{"compound": "ordered Mg0.2Hg0.8Se0.2S0.8", "space_group": "I-4, no. 82", "method": "r2SCAN", "electronic permittivity by r2SCAN": 8.21}
{"compound": "Rb4MgO3", "space_group": "P2_1/c, no. 14", "method": "r2SCAN+rVV10", "density [g/cm³]": 3.95, "cohesive energy [eV/atom]": 3.24}